DFT results

Na2Bi5 [P4/mbm]; r2SCAN+rVV10; E_form -0.19 eV atom⁻¹
InTiNbO6 [P42nm]; HSE06; E_form -2.57 eV atom⁻¹